DFT results

Compound  Symmetry  System  Theory  Remark  Result
interstitial H at the (101) twin boundary in C54 TiSi2  -  2.49 solute atoms per nm², with a the shortest axis and c the longest  r2SCAN + Landauer transport  this method missed its lab check on pure metals' clean boundaries; the solute hardly binds there; the solute's site lies off the boundary plane; may not be converged  change in specific resistance relative to the clean grain boundary 0.21 fΩ m²; RA product 1.19 fΩ m²; electron reflection coefficient R (mean) 43.4 %; Landauer conductance per unit area 0.3643 ×10¹⁵ S/m²
gas-phase ion-pair formation e⁻ + Al(iPr)Cl → Al(iPr)⁺ + Cl⁻ + e⁻  -  -  B2GP-PLYP-D3(BJ)//ωB97X-D3(BJ)  not checked against measurements  thermochemical reaction threshold ΔE(0 K) 7.31 eV
ideal flat RuAl(110) surface in the CsCl-type phase, free of adsorbates  -  lateral cell area of 101 Å²  PBEsol + Boltzmann transport  the same calculation in r2SCAN missed its lab check on pure metals  diffusivity of surface scattering, 1 - p (0 if perfectly specular) 0.419; direction-averaged (ρ − ρ_bulk)·d per surface of a thick film 4.56 μΩ cm nm; thickness-normalised excess resistivity Δρ·d for one surface of a thick film, current in the [001] direction 0.54 μΩ cm nm; thickness-normalised excess resistivity Δρ·d for one surface of a thick film, current in the [1-10] direction 8.59 μΩ cm nm; unrelaxed 1 − p, with p the Fuchs specularity parameter (0 for specular reflection) 0.421; excess resistivity × film thickness per surface, thick-film limit, assuming completely diffuse surface scattering 10.87 μΩ cm nm
Ru(0001) with 1 ML of H in fcc sites  -  C atom (bonded to 3 H, and to 3 Ru of the surface) of intact adsorbed CH2, at a coverage of 0.99/nm²  r2SCAN on r2SCAN+rVV10 geometries  a bond of the surface opens  ground-state partial charge on C from Bader analysis -0.48 e; final-state partial charge on C from Bader analysis, including the charge of the core hole -1.18 e; adsorbate's uptake of Bader electrons in response to core ionisation (overstates the charge transfer) 0.65
gas-phase reaction AlH2Cl → AlCl + H2  -  -  rev-vdW-DF2//PBE0-D3(BJ)  not checked against measurements  enthalpy of reaction at 298 K 52.7 kJ mol⁻¹
the gas-phase dissociation GeH3(NCO) → GeH2(NCO) + H  -  -  PBE0-D3(BJ)//ωB97X-D3(BJ)  not checked against measurements  ΔE_diss(0 K) 3.38 eV
(benzene)(1,3-cyclohexadiene)ruthenium adsorbed on amorphous Si3N4 with 4.3 NH2 and 4.3 NH per nm²  -  non-dissociative adsorption, θ = 0.86 nm⁻²  HSE06-D3//r2SCAN+rVV10  not checked against measurements; one small patch, and a learned potential made the glass; the surface is metastable, as it has a lower form  binding energy to the surface (negative if bound) -1.03 eV
N at the coincidence interface of Rh(111) with Ta-terminated WC-type TaN(0001)  -  one solute atom per 1.00 nm², matched at 16:13 surface cells, rotated by 13.9°, TaN strained by 1.5% and 1.5%  r2SCAN meta-GGA  not checked against measurements; an idealized interface, with no sites tried inside the TaN  solute binding energy at the most stable site relative to an interstitial site in bulk Rh, negative if bound -2.34 eV
wurtzite GaN with 8.33% Y on the cation sublattice  -  (0001) film, -1% epitaxial strain, one Ga44Y4N48 SQS supercell  r2SCAN meta-GGA  not checked against measurements  longitudinal acoustic velocity along c (open circuit) 7.65 km s⁻¹
alpha-quartz SiO2  P3221  vacancy-carbon pair (V(O)–C(Si)), charge -1, spin 1/2, about C1 symmetry, nucleus: Si with 5 O at 1.64 to 1.88 Å, 2.79 Å from the atom with the most spin  HSE06 hybrid DFT  the isotropic part lacks core polarization  ²⁹Si principal hyperfine coupling constant (smallest in magnitude) -72.7 MHz; median-magnitude eigenvalue of A(²⁹Si) -72.9 MHz; ²⁹Si HF tensor principal value Aii (largest in magnitude) -84.6 MHz
zinc-blende InP  F-43m  Ge on P's site, charge -1, no free-carrier scattering  PBEsol (partly with r2SCAN force constants) + T-matrix and Boltzmann transport  the same calculation in r2SCAN missed its lab check on dopants that give free carriers; the defect's scattering is probably a little low  lattice thermal conductivity κL (300 K, 1e17 defects/cm³) 51.0 W/m·K; κ_lat(300 K) at a defect concentration of 1×10¹⁸ cm⁻³ 50.3 W/m·K; kL (300 K, defect conc. 1e19 cm⁻³) 44.7 W/m·K; κL at 300 K with 1 × 10²⁰ defects/cm³ 29.1 W/m·K; kL (300 K, defect conc. 1e21 cm⁻³) 15.5 W/m·K
HfF4(100) slab with one more HfF4 unit  -  reaction Hf(hfac)* + F* + Hhfac(g) → Hf(hfac)2* + HF(g) at the added Hf atom (originally bonded to 6 F), simulation cell with a 1.52 nm² cross-section parallel to the surface  HSE06-D3(BJ)//r2SCAN+rVV10  not checked against measurements  reaction energy ΔE for taking up the ligand -0.50 eV